DFT results

| crystal | symmetry | case | functional | remark | result |
|---|---|---|---|---|---|
| AlCpCl2 adsorbed on Al-terminated Al3Ta(110) | - | - | rev-vdW-DF2 | - | smallest bond length between Al of the adsorbate and Ta of the surface 2.70 Å; shortest Al(adsorbate)–Al(surface) bond length 2.85 Å; smallest bond length between Cl of the adsorbate and Al of the surface 2.42 Å; d(Al–C) in the adsorbate 2.11 Å; longest carbon-carbon bond length in the adsorbate 1.44 Å; d(Al–Cl) in the adsorbate 2.36 Å |
| the reaction Al(CH3)3* → Al(CH3)2* + CH3* on Al/Ni-terminated NiAl(110) precovered with 3.7 (Cp) per nm² | - | 1.64 nm² cell | r2SCAN+rVV10//rev-vdW-DF2 | the same calculation in rev-vdW-DF2 missed its lab check on clean surfaces' barriers; the barrier may be too high, as the path starts above the reactants' lowest state; the saddle has no imaginary mode on a rigid slab; the saddle is mainly another motion than the bond's breaking | saddle-point energy with respect to the gaseous reactant 0.57 eV |
| hydroxylated α-cristobalite SiO2(101) (single silanols, 4.9 OH/nm²) | - | band of the Mo-N stretch of N bonded to two C and Mo (mixed with the rock of CH3 bonded to C; skeletal bend at Mo bonded to three N and O; one mode per cell) at the reacting site after the step O-H* + Mo(NtBu)2(NMe2)2 → O-Mo(NtBu)2(NMe2)* + HNMe2, 1.6 nm² cell | GGA-PBEsol | not checked against measurements; the product may have lower forms | IR intensity per cell with the field normal to the surface 1.1 km/mol |
| a shorted capacitor of wurtzite GaN (0001) between Ag(111) electrodes | - | 8 cation planes thick, fcc Ag strained to fit the film, abrupt single-domain model | r2SCAN+rVV10 | not checked against measurements | lower principal value of the electrode's lattice-mismatch strain when fitted to the film (positive if stretched) -2.9 %; highest eigenvalue of the in-plane strain tensor of the electrode matched to the film (tension positive) -2.9 % |
| HfCl4 adsorbed on fluorinated anatase TiO2(001), with 4.7 terminal F per nm² | - | coverage 0.78 per nm², intact | r2SCAN+rVV10 | the real surface's reconstruction is left out | substrate deformation energy E_def,sub 3.88 eV; adsorbate deformation energy 5.27 eV; adsorbate-surface interaction energy relative to the deformed fragments -11.30 eV; adsorption energy contribution from nonlocal vdW correlation -0.87 eV; ΔZPVE upon adsorption 0.05 eV; highest-frequency harmonic mode of the adsorbate 356 cm-1 |
| polar orthorhombic (Pca21) ZrO2 with Si on 6.25% of the cation sites and uncompensated vacancies on 1.56% of the O sites | - | stress-free, one quasi-random Zr30Si2O63 cell, lowest unconstrained path found for polarization reversal in 32 formula units | r2SCAN+rVV10 | the saddle is unconfirmed | transition-state volume per cation 34.30 Å^3; calculated VBM–CBM gap (at the transition state) 1.40 eV |
| bare Cu(111) | - | reaction [CH3O3S]* + Hf(NMe2)4 → NMe2* + [CH3O3S]Hf(NMe2)3* (Hf(NMe2)4 = tetrakis(dimethylamido)hafnium) at a full inhibitor layer of methanesulfonic acid (bound by MeSO3H → CH3SO3* + ½ H2; 5.4 per nm²), 1.48 nm² cell | rev-vdW-DF2//r2SCAN+rVV10 | not checked against measurements; a surface atom is drawn up, over an unknown barrier; includes a rearrangement of the surface; the reference layer relaxed to a lower form | adsorbed-product state energy with respect to the isolated reactants -0.76 eV |
| gaseous Si(NMe2)3(NEtMe) | - | name: tris(dimethylamino)(ethylmethylamino)silane | binary-encounter-Bethe (BEB) theory on Hartree-Fock orbitals with an ωB97M-V threshold | not checked against measurements | total cross section for ionization by electron impact at 8 eV 0.0455 Å²; total cross section for ionization by electron impact at 10 eV 0.619 Å²; total cross section for ionization by electron impact at 12 eV 1.76 Å²; total cross section for ionization by electron impact at 15 eV 4.30 Å²; total cross section for ionization by electron impact at 20 eV 11.7 Å²; total cross section for ionization by electron impact at 30 eV 23.4 Å² |
| thermal AB-cycle ALD of CoSi2 (A = Co(CH2CHCH2)(CO)3, B = SiH4) on Si-terminated CoSi2(111) | - | doses: 10 Pa for 2 s then 100 Pa for 10 s, with 5 s purges | a mean-field microkinetic model on RPBE//rev-vdW-DF2 (worse than guessing on published processes) | this model missed its lab check; growth from the precursor alone may be false; the model has no sink for the precursor's carbon, so any that stays limits growth; no growth of CoSi2; that may be false, as this functional puts deposition too far uphill | net Co atom uptake per ALD cycle at 200 °C 0.00 atoms/nm²; net Si atom uptake per ALD cycle at 200 °C 0.00 atoms/nm²; net Co atom uptake per ALD cycle at 300 °C 0.00 atoms/nm²; net Si atom uptake per ALD cycle at 300 °C 0.00 atoms/nm²; net Co atom uptake per ALD cycle at 400 °C 0.00 atoms/nm²; net Si atom uptake per ALD cycle at 400 °C 0.00 atoms/nm² |
| Σ27 (552)[1-10] symmetric tilt grain boundary in bcc W | - | - | RPBE | not checked against measurements | W_sep (work of separation) 4.22 J/m² |
| gas-phase dissociative electron attachment e⁻ + InMe2(SiH3) → InMe2 + SiH3⁻ | - | - | ωB97M-V//ωB97X-D3(BJ) | not checked against measurements | thermochemical threshold at 0 K 1.26 eV |
| a-InGaO (In:Ga = 2:1) | - | In atom (bonded to 5 O; to 6 O without the defect; 2.69 Å from the defect) at an O vacancy (charge +2; the missing O was bonded to 2 In and 2 Ga; nearest metals Ga at 2.2 Å, In at 2.6 Å, In at 2.7 Å, Ga at 2.7 Å and Ga at 3.4 Å) | r2SCAN meta-GGA | such values missed their lab check, which had only other elements; a learned potential made the glass | ¹¹⁵In NMR quadrupolar coupling parameter C_Q -187 MHz; ηQ 0.68 |
| H-containing amorphous SiBCN (8 at.% H, simulated as Si28B24N54C8H10) | - | reaction Si-N + HF → Si-F + H-N of one molecule with one Si-N bond, at one 1.83 Å bond picked for a low product, with the attacked Si bonded to 3 N and 1 C, and the leaving N to 1 B and 2 Si at angles of 97° and 127° to the bond, in the product | r2SCAN+rVV10 | the glass is a bond-switching model | Si(attacked)–N(leaving) distance 3.53 Å; distance from the molecule-derived F to the attacked Si site 1.62 Å; distance of the transferred hydrogen atom from the molecule's fluorine atom 2.47 Å; internuclear distance r from the migrating H to the leaving-group N 1.02 Å |
| bare silicon (001) surface with a 2×1 reconstruction | - | gain peak (mostly the symmetric Ge-H stretch of GeH2 bonded to Ge) in the infrared difference spectrum (after less before, reacting groups only, field normal to the surface, 20 cm-1 line width) of the step Ge2H6(g) → Ge2H5* + H* (at neighbouring atoms of two dimers in one row (bare Si and bare Si)), 2.4 nm² cell | r2SCAN+rVV10 | the product may have lower forms | harmonic wavenumber 2137 cm-1 |
| amorphous In-Ga-Zn oxide (In:Ga:Zn = 3:1:2) | - | In atom (bonded to 5 O; 3.96 Å from the defect) at interstitial H (charge -1; as H on metal; nearest metals Zn at 1.6 Å, Zn at 1.7 Å, Ga at 3.1 Å, In at 3.3 Å and In at 3.3 Å) | HSE06 on r2SCAN geometries | such values missed their lab check, which had only other elements; a learned potential made the glass; usually not the lowest form at this charge | ¹¹⁵In NMR quadrupolar coupling parameter C_Q 345 MHz |
| a-InGaO (In:Ga = 1:5) | - | In atom (neighbours O at 2.07, 2.08, 2.13, 2.15 and 2.15 Å; nearest metal Ga at 2.93 Å; 3.0 Å from the defect) at an O vacancy (charge +2; the missing O was bonded to 2 In and 2 Ga; nearest metals Ga at 2.0 Å, In at 2.4 Å, In at 3.0 Å, Ga at 3.1 Å and In at 3.3 Å) | r2SCAN meta-GGA | such values missed their lab check, which had only other elements; a learned potential made the glass; includes a lasting rearrangement of the glass | ¹¹⁵In NMR quadrupolar coupling parameter C_Q 372 MHz; ηQ 0.18 |
| aqueous acid–base equilibrium [Cu(OH)3(H2O)] ⇌ H⁺ + [Cu(OH)4]⁻ | - | - | r2SCAN-D4/SMD//B3LYP-D4 with 12 explicit outer waters | the same calculation in ωB97M-V/SMD missed its lab check; the method's mean absolute error on like measurements is 2.6 log units | pK_a at 25 °C 3.5 |
| electron-induced fragmentation of a free Nb(OH) molecule into a singly charged niobium cation, neutral OH and 2 outgoing electrons | - | - | ωB97M-V//ωB97X-D3(BJ) | not checked against measurements; an atom's spin-orbit lowering may be too small | thermochemical threshold at 0 K 11.29 eV |
| amorphous form of In2O3 | - | O atom (bonded to 3 In; to 4 In without the defect; 2.59 Å from the defect) at interstitial H (charge -1; as a hydroxyl; nearest metals In at 2.7 Å, In at 2.9 Å, In at 2.9 Å, In at 3.0 Å and In at 3.2 Å) | r2SCAN meta-GGA | such values missed their lab check; a learned potential made the glass; the structure isn't a minimum in HSE06; it may ionize in a larger cell; metals trap two of the electrons, and in HSE06 such forms are almost never as stable as charge +1; includes a lasting rearrangement of the glass | ¹⁷O quadrupole coupling C_Q (eQV_zz/h) -2.21 MHz; ηQ 0.55 |
| solution-phase reaction HF + SiF3(NH2) → SiF4 + NH3 (solvent: water) | - | undissociated molecules at 1 mol/L in pure water, no explicit solvent | r2SCAN-D4/SMD//B3LYP-D4 | checked against only a few measurements; the continuum hydrates HF too weakly | ΔG at 25 °C -49.4 kJ mol⁻¹ |
| gas-phase ion-pair formation e⁻ + WCp2H2 → WCpH2⁺ + Cp⁻ + e⁻ | - | - | r2SCAN-D4//ωB97X-D3(BJ) | not checked against measurements | thermochemical threshold at 0 K 10.35 eV |
| amorphous InGaZnO4 (cooled at 270 K/ps) | - | O atom (bonded to 2 In and 1 Ga; 2.99 Å from the defect) at an O vacancy (charge +2; the missing O was bonded to 1 In, 1 Ga and 1 Zn; nearest metals In at 1.9 Å, Zn at 2.0 Å, Ga at 2.5 Å, Ga at 3.1 Å and Ga at 3.3 Å) | HSE06 on r2SCAN geometries | such values missed their lab check; a learned potential made the glass; the sign means little, as η is near 1 | ¹⁷O quadrupole coupling C_Q (eQV_zz/h) 4.91 MHz |
| gaseous HfF3Cl | - | name: chlorotrifluorohafnium | ωB97X-D3(BJ) | - | Hirshfeld partial charge on hafnium 0.96 e; partial charge per F atom (Hirshfeld) -0.26 e; Hirshfeld partial charge on chlorine -0.19 e |
| a-GaZnO (Ga:Zn = 2:1) | - | Zn atom (bonded to 4 O at 1.93 to 2.00 Å), defect-free, quenched sample 1 | r2SCAN meta-GGA | such values missed their lab check; a learned potential made the glass | ⁶⁷Zn quadrupolar coupling constant C_Q -10.0 MHz; ηQ 0.36 |
| wurtzite-type CoO(0001) surface with a bridging OH coverage of 5.7 nm⁻² (model of the native oxide of Co) | - | reaction [C6H5N]H* + Hf(NMe2)4 → [C6H5N]Hf(NMe2)3* + HNMe2 (Hf(NMe2)4 = tetrakis(dimethylamido)hafnium) at a full inhibitor layer of aniline (bound by aniline + OH* → C6H6N* + H2O; 3.6 per nm²), 1.40 nm² cell, gas at 10 Pa | transition-state theory on rev-vdW-DF2//r2SCAN+rVV10 | not checked against measurements; this method nearly closes the oxide's gap; with estimated vibrations | common logarithm of the forward reaction rate coefficient (per second, from the adsorbed state) at 250 °C -15.7 |
| LaSi2 | No. 141 | stoichiometric crystal | RPBE + transition-state theory with r2SCAN vibrations | the same calculation in r2SCAN missed its lab check on diffusion in compounds; leaves out a mechanism that could be faster; a lower path may exist | Ea(Df.u., ⊥ c, 300 °C) for net transport of whole formula units, non-tracer 3.16 eV; common logarithm of the basal-plane net-transport diffusivity (not the tracer value) of whole formula units in cm²/s at 100 °C -43.4; common logarithm of the basal-plane net-transport diffusivity (not the tracer value) of whole formula units in cm²/s at 300 °C -28.5; common logarithm of the basal-plane net-transport diffusivity (not the tracer value) of whole formula units in cm²/s at 400 °C -24.3 |
| aqueous cleavage of the Sb-O bond of Sb(OH)2-OSb(OH)2 (a cluster model of the native oxide of a III-V compound of Sb) by H3PO4 | - | 3 further explicit waters, etchant at 1 mol/L, associative path | PBE0-D3(BJ)/SMD//B3LYP-D4 | this method missed its lab check | free energy of activation ΔG_act (25 °C, max. rise from reactants or any prior minimum) 11.4 kJ mol⁻¹; log10 of the pseudo-first-order Eyring rate constant per bond in s⁻¹ at 25 °C and 1 mol/L etchant 10.8 |
| sp²-bonded amorphous BN | - | reaction B-N + NH3 → B-NH2 + H-N of one molecule with one B-N bond, at one 1.46 Å bond picked as typical, with the attacked B bonded to 3 N, and the leaving N to 3 B at angles of 106° and 128° to the bond | r2SCAN on r2SCAN+rVV10 geometries | not checked against measurements; the glass is a bond-switching model; other bonds change too; the molecule is no longer intact at the start | pre-reaction complex (PRC) formation energy from the free gas molecule and the empty glass host 0.52 eV |
| gas-phase ligand-exchange reaction ReCl5 + AlH3 → ReHCl4 + AlH2Cl | - | - | r2SCAN-D4//ωB97X-D3(BJ) | not checked against measurements; strong spin-orbit coupling is left out | ΔHr(T = 298 K) -97.5 kJ mol⁻¹ |
| zinc-blende SiGe | - | vacancy on the Ge sublattice neighboring the F interstitial, an ordered alloy, charge -2, spin 1/2, about Cs symmetry | HSE06 hybrid DFT | - | total fluorine spin population 0.03 electrons; total germanium spin population 0.62 electrons; total silicon spin population 0.35 electrons |
| single interstitial Cu atom in a-Ni60Nb40 | - | relaxed from the largest voids, mean over sites | r2SCAN meta-GGA | not checked against measurements; a learned potential made the glass | E_sol vs. bulk Cu 0.61 eV |
| rutile SnO2 | No. 136 | Mg replacing Sn, charge +1, spin 3/2, about Cs symmetry | DD-PBE0 on HSE06 geometries | a lower, rearranged state exists; the ground state is unsure | total magnesium spin population -0.01 electrons; total oxygen spin population 3.06 electrons; total tin spin population -0.04 electrons |